{"compound": "AsCd₂P₃Sn₂", "space_group": "C2, No. 5", "method": "GGA-PBEsol", "formation energy [eV per atom]": -0.08}
{"compound": "GeSeSn₂Te₂", "space_group": "P3m1, No. 156", "system": "(112̄0) surface, film thickness 8.7 Å", "method": "WC", "remark": "doubtful: it includes the strain energy of another functional's geometry", "surface energy [J/m²]": 0.39}
{"compound": "NNbTa", "space_group": "P31m, No. 157", "system": "S_N defect (site 1 of 2), 1 of 9 replaced", "method": "GGA-PBEsol", "substitution energy [eV]": 2.94}
{"compound": "Al₃AsInPSb₂", "space_group": "Pmm2, No. 25", "method": "GGA-PBE", "mean distance from P to its 4 nearest neighbours [Å]": 2.517}
{"compound": "S₄TiZr", "space_group": "P3̄m1, No. 164", "system": "V_Zr⁰ defect, cell size N_atoms = 24", "method": "LDA", "remark": "doubtful: the moment doesn't fit the electron count, so bands are partly filled on this k-mesh", "net spin moment of the cell [μB]": 1.265, "largest spin moment on one atom [μB]": 0.128}
{"compound": "B2 CoGa", "space_group": "Pm3̄m, No. 221", "system": "(110) surface, film thickness 16.3 Å", "method": "GGA-PBEsol", "work function [eV]": 4.93}
{"compound": "AlAsAuBr", "space_group": "Cc, No. 9", "system": "(010) surface, film thickness 18.2 Å", "method": "GGA-PBEsol", "ionization potential [eV]": 5.23}
{"compound": "zincblende AlP", "system": "P_Al⁰ defect, P-rich environment, 54 atoms per supercell", "method": "vdW-DF-C09", "remark": "doubtful: it includes the strain energy of another functional's geometry", "formation energy [eV]": 1.70}
{"compound": "ZrNiGe2", "space_group": "Pmn21", "system": "(100) surface, 7.9 Å film", "method": "RPBE", "work function [eV]": 3.80}
{"compound": "Lu2TaNbO8", "space_group": "P2", "system": "neutral Lu vacancy (site 2 of 2), 24-atom cell", "method": "mBJ", "net spin moment of the cell [μB]": 3, "largest spin moment on one atom [μB]": 0.572}
{"compound": "In₂SSe", "space_group": "P3̄m1, No. 164", "method": "rSCAN", "remark": "doubtful: it includes the strain energy of another functional's geometry", "formation energy [eV per atom]": -0.67}
{"compound": "PbBr2", "system": "sheet", "method": "GGA-PBE", "ionization potential [eV]": 7.25}
{"compound": "Ga₂N₅Sc₃", "space_group": "C2/m, No. 12", "system": "(100) surface, film thickness 13.9 Å", "method": "LDA", "ionization potential [eV]": 5.03}
{"compound": "CdCl₄Mg", "space_group": "C2/m, No. 12", "system": "two-dimensional (2D) nanosheet, 2-layer", "method": "r2SCAN+rVV10", "electron affinity [eV]": 3.52}
{"compound": "Br₂CdP₂Y₂", "space_group": "R3m, No. 160", "method": "SevenNet-0 (machine-learned potential)", "formation energy [eV per atom]": -1.22}
{"compound": "N₂NbTa", "space_group": "Pmm2, No. 25", "system": "(010) surface, film thickness 10.3 Å", "method": "r²SCAN", "mean distance to the nearest neighbour [Å]": 2.164, "distance between the film's outermost nuclei [Å]": 8.704, "shortest distance between two atoms [Å]": 2.048}